Computed values

| Crystal | System | Functional | Remark | Result |
|---|---|---|---|---|
| a-In–Ga–Zn–O with cation ratio In:Ga:Zn = 1:2:1 | O atom (bonded to 1 In and 2 Ga; 3.74 Å from the defect) at an O vacancy (charge +2; the missing O was bonded to 1 In and 2 Ga; nearest metals Ga at 2.0 Å, In at 2.4 Å, Ga at 2.6 Å, Zn at 2.6 Å and In at 3.2 Å) | HSE06 on r2SCAN geometries | such values missed their lab check; a learned potential made the glass; includes a lasting rearrangement of the glass | NQCC C_Q for ¹⁷O 6.43 MHz |
| a-InGaZnO4 (cooling rate 270 K/ps) | O atom (bonded to 1 In, 1 Ga and 2 Zn; 3.64 Å from the defect) at interstitial H (charge -1; as a hydroxyl; nearest metals Ga at 2.4 Å, In at 2.6 Å, In at 2.6 Å, Zn at 3.0 Å and Ga at 3.2 Å) | LAK on r2SCAN geometries | such values missed their lab check; a learned potential made the glass; it may ionize in a larger cell; metals trap two of the electrons, and in HSE06 such forms are almost never as stable as charge +1; includes a lasting rearrangement of the glass | NQCC C_Q for ¹⁷O 3.45 MHz |
| a-InZnO (In:Zn = 1:5) | O atom (bonded to 4 Zn at 1.92 to 2.12 Å) (the lower in coupling of 2 such), defect-free, melt-quenched sample 1 | r2SCAN with semicore states | such values missed their lab check; a learned potential made the glass | NQCC C_Q for ¹⁷O -1.68 MHz |
| amorphous Ga2O3 (a-Ga2O3) | O atom (bonded to 3 Ga; 3.22 Å from the defect) at interstitial H (charge -1; as a hydroxyl; nearest metals Ga at 2.5 Å, Ga at 2.6 Å, Ga at 2.6 Å, Ga at 2.7 Å and Ga at 3.0 Å) | LAK on r2SCAN geometries | such values missed their lab check; a learned potential made the glass; metals trap two of the electrons, and in HSE06 such forms are almost never as stable as charge +1 | NQCC C_Q for ¹⁷O 5.31 MHz |
| a-InGaO (In:Ga = 1:5) | O atom (bonded to 3 Ga at 1.88 to 2.05 Å), defect-free, melt-quenched sample 1 | r2SCAN | such values missed their lab check; a learned potential made the glass | NQCC C_Q for ¹⁷O 3.06 MHz; quadrupolar asymmetry parameter ηQ 0.47 |
| a-InGaO (In:Ga = 1:2) | O atom (bonded to 3 In and 1 Ga; 3.49 Å from the defect) at interstitial H (charge -1; as a hydroxyl; nearest metals Ga at 2.3 Å, Ga at 2.6 Å, Ga at 2.7 Å, In at 2.8 Å and Ga at 3.1 Å) | LAK on r2SCAN geometries | such values missed their lab check; a learned potential made the glass; metals trap two of the electrons, and in HSE06 such forms are almost never as stable as charge +1; includes a lasting rearrangement of the glass | NQCC C_Q for ¹⁷O 2.48 MHz |
| amorphous In-Ga-Zn oxide (In:Ga:Zn = 3:2:1) | O atom (bonded to 3 In and 1 Ga at 1.92 to 2.44 Å), defect-free, quenched sample 1 | LAK on r2SCAN geometries | such values missed their lab check; a learned potential made the glass | NQCC C_Q for ¹⁷O 2.91 MHz |
| a-In–Ga–Zn–O with cation ratio In:Ga:Zn = 1:3:2 | O atom (bonded to 2 Ga and 1 Zn; 3.99 Å from the defect) at an O vacancy holding one H (charge +1; as H on metal; the missing O was bonded to 3 Ga; nearest metals Ga at 1.7 Å, Ga at 1.9 Å, Ga at 2.0 Å, Zn at 3.5 Å and Zn at 3.5 Å) | HSE06 on r2SCAN geometries | such values missed their lab check; a learned potential made the glass | NQCC C_Q for ¹⁷O 5.72 MHz |
| a-In–Ga–Zn–O with cation ratio In:Ga:Zn = 2:3:1 | O atom (bonded to 3 Ga; 2.77 Å from the defect) at an O vacancy holding one H (charge +1; as H on metal; the missing O was bonded to 1 In and 2 Ga; nearest metals Ga at 1.7 Å, In at 2.0 Å, Ga at 2.8 Å, Ga at 2.9 Å and Ga at 3.3 Å) | LAK on r2SCAN geometries | such values missed their lab check; a learned potential made the glass | NQCC C_Q for ¹⁷O 4.90 MHz |
| amorphous In2O3 (a-In2O3) | O atom (bonded to 4 In; 3.40 Å from the defect) at an O vacancy (charge 0; the missing O was bonded to 3 In; nearest metals In at 1.5 Å, In at 1.8 Å, In at 3.0 Å, In at 3.6 Å and In at 3.7 Å) | HSE06 on r2SCAN geometries | such values missed their lab check; a learned potential made the glass | NQCC C_Q for ¹⁷O -4.01 MHz |
| amorphous In-Ga-Zn oxide (In:Ga:Zn = 1:1:4) | O atom (bonded to 2 In and 2 Zn; 3.92 Å from the defect) at an O vacancy holding one H (charge -1; as H on metal; the missing O was bonded to 1 In, 1 Ga and 2 Zn; nearest metals Zn at 1.6 Å, In at 1.6 Å, Zn at 2.1 Å, Zn at 2.4 Å and Ga at 2.9 Å) | HSE06 on r2SCAN geometries | such values missed their lab check; a learned potential made the glass; it may ionize in a larger cell; metals trap two of the electrons, and in HSE06 such forms are almost never as stable as charge +1 | NQCC C_Q for ¹⁷O -4.29 MHz |
| a-InZnO (In:Zn = 2:1) | O atom (neighbours Zn at 1.99 Å (which has 4 O), In at 2.13 Å (5 O), In at 2.19 Å (7 O), In at 2.37 Å (5 O); 2.57 Å from the defect) at an O vacancy holding two H (charge 0; as two H on metals; the missing O was bonded to 4 In; nearest metals In at 2.1 Å, In at 2.2 Å, In at 2.7 Å, In at 3.0 Å and In at 3.5 Å) | r2SCAN | such values missed their lab check; a learned potential made the glass; the structure isn't a minimum in HSE06 | NQCC C_Q for ¹⁷O -1.77 MHz; quadrupolar asymmetry parameter ηQ 0.19 |
| a-In–Ga–Zn–O with cation ratio In:Ga:Zn = 2:1:1 | O atom (bonded to 2 In and 1 Ga; 3.58 Å from the defect) at an O vacancy (charge +2; the missing O was bonded to 1 In, 1 Ga and 2 Zn; nearest metals Zn at 1.9 Å, Ga at 2.0 Å, In at 2.0 Å, Zn at 2.7 Å and Zn at 3.7 Å) | LAK on r2SCAN geometries | such values missed their lab check; a learned potential made the glass; includes a lasting rearrangement of the glass | NQCC C_Q for ¹⁷O 2.83 MHz |
| a-GaZnO (Ga:Zn = 1:2) | O atom (bonded to 1 Ga and 2 Zn; 2.77 Å from the defect) at interstitial H (charge -1; as H on metal; nearest metals Zn at 1.7 Å, Zn at 1.7 Å, Zn at 2.8 Å, Ga at 2.8 Å and Zn at 3.1 Å) | HSE06 on r2SCAN geometries | such values missed their lab check; a learned potential made the glass; usually not the lowest form at this charge | NQCC C_Q for ¹⁷O 4.96 MHz |
| a-In–Ga–Zn–O with cation ratio In:Ga:Zn = 2:2:1 | O atom (bonded to 3 In and 1 Ga at 1.94 to 2.43 Å), defect-free, melt-quenched sample 1 | r2SCAN with semicore states | such values missed their lab check; a learned potential made the glass | NQCC C_Q for ¹⁷O 3.31 MHz |
| a-InZnO (In:Zn = 1:2) | O atom (bonded to 3 Zn; to 1 In and 3 Zn without the defect; 3.00 Å from the defect) at an O vacancy holding one H (charge -1; as H on metal; the missing O was bonded to 1 In and 2 Zn; nearest metals Zn at 1.8 Å, Zn at 2.0 Å, In at 2.2 Å, In at 3.2 Å and Zn at 3.3 Å) | HSE06 on r2SCAN geometries | such values missed their lab check; a learned potential made the glass; it may ionize in a larger cell; metals trap two of the electrons, and in HSE06 such forms are almost never as stable as charge +1 | NQCC C_Q for ¹⁷O 4.01 MHz |
| a-In–Ga–Zn–O with cation ratio In:Ga:Zn = 4:2:3 | O atom (bonded to 4 In; 3.84 Å from the defect) at interstitial H (charge -1; as a hydroxyl; nearest metals Zn at 2.4 Å, In at 2.6 Å, In at 2.6 Å, In at 3.0 Å and In at 3.0 Å) | r2SCAN | such values missed their lab check; a learned potential made the glass; it may ionize in a larger cell; metals trap two of the electrons, and in HSE06 such forms are almost never as stable as charge +1; includes a lasting rearrangement of the glass | NQCC C_Q for ¹⁷O 2.57 MHz; quadrupolar asymmetry parameter ηQ 0.43 |
| a-In–Ga–Zn–O with cation ratio In:Ga:Zn = 1:4:1 | O atom (bonded to 1 In and 2 Ga; 3.75 Å from the defect) at interstitial H (charge -1; as H on metal; nearest metals In at 1.9 Å, In at 2.0 Å, Zn at 2.8 Å, In at 2.9 Å and Ga at 3.2 Å) | HSE06 on r2SCAN geometries | such values missed their lab check; a learned potential made the glass; usually not the lowest form at this charge | NQCC C_Q for ¹⁷O 5.12 MHz |
| amorphous In-Ga oxide (In:Ga = 3:1) | O atom (bonded to 2 In and 1 Ga; 3.43 Å from the defect) at an O vacancy holding one H (charge +1; as H on metal; the missing O was bonded to 1 In and 2 Ga; nearest metals Ga at 2.1 Å, In at 2.3 Å, Ga at 2.7 Å, Ga at 3.3 Å and In at 3.5 Å) | LAK on r2SCAN geometries | such values missed their lab check; a learned potential made the glass | NQCC C_Q for ¹⁷O 5.45 MHz |
| amorphous In-Ga-Zn oxide (In:Ga:Zn = 4:1:1) | O atom (bonded to 3 In; to 3 In and 1 Zn without the defect; 2.68 Å from the defect) at an O vacancy holding two H (charge 0; as two H on metals; the missing O was bonded to 3 In and 1 Zn; nearest metals In at 2.1 Å, In at 2.1 Å, In at 2.1 Å, In at 3.3 Å and In at 3.8 Å) | HSE06 on r2SCAN geometries | such values missed their lab check; a learned potential made the glass; includes a lasting rearrangement of the glass | NQCC C_Q for ¹⁷O 5.89 MHz |
| amorphous In-Zn oxide (In:Zn = 1:1) | O atom (bonded to 4 Zn at 1.89 to 2.04 Å), defect-free, quenched sample 4 | HSE06 on r2SCAN geometries | such values missed their lab check; a learned potential made the glass | NQCC C_Q for ¹⁷O -2.64 MHz |
| a-In–Ga–Zn–O with cation ratio In:Ga:Zn = 1:3:6 | O atom (bonded to 1 In and 3 Zn; 3.16 Å from the defect) at an O vacancy (charge 0; the missing O was bonded to 1 In and 2 Zn; nearest metals Zn at 1.6 Å, Zn at 1.7 Å, In at 1.9 Å, Zn at 3.0 Å and Zn at 3.0 Å) | HSE06 on r2SCAN geometries | such values missed their lab check; a learned potential made the glass | NQCC C_Q for ¹⁷O 1.59 MHz |
| a-In–Ga–Zn–O with cation ratio In:Ga:Zn = 3:1:1 | O atom (bonded to 4 In; 3.05 Å from the defect) at an O vacancy holding one H (charge +1; as H on metal; the missing O was bonded to 2 In and 1 Ga; nearest metals Ga at 1.6 Å, In at 2.2 Å, In at 2.6 Å, In at 3.2 Å and In at 3.6 Å) | r2SCAN | such values missed their lab check; a learned potential made the glass | NQCC C_Q for ¹⁷O 2.31 MHz; quadrupolar asymmetry parameter ηQ 0.52 |
| a-In–Ga–Zn–O with cation ratio In:Ga:Zn = 1:1:2 | O atom (bonded to 1 In and 3 Zn at 1.93 to 2.11 Å), defect-free, melt-quenched sample 6 | r2SCAN with semicore states | such values missed their lab check; a learned potential made the glass | NQCC C_Q for ¹⁷O -2.61 MHz |
| a-In–Ga–Zn–O with cation ratio In:Ga:Zn = 3:1:2 | O atom (bonded to 2 Ga and 1 Zn at 1.88 to 2.07 Å), defect-free, melt-quenched sample 4 | r2SCAN | such values missed their lab check; a learned potential made the glass | NQCC C_Q for ¹⁷O 4.10 MHz; quadrupolar asymmetry parameter ηQ 0.63 |
| amorphous In-Ga-Zn oxide (In:Ga:Zn = 5:1:3) | O atom (bonded to 1 Ga and 2 Zn; 3.67 Å from the defect) at an O vacancy (charge 0; the missing O was bonded to 2 In and 2 Zn; nearest metals Zn at 1.7 Å, Zn at 1.8 Å, In at 2.4 Å, In at 2.7 Å and Zn at 2.7 Å) | HSE06 on r2SCAN geometries | such values missed their lab check; a learned potential made the glass | NQCC C_Q for ¹⁷O 4.52 MHz |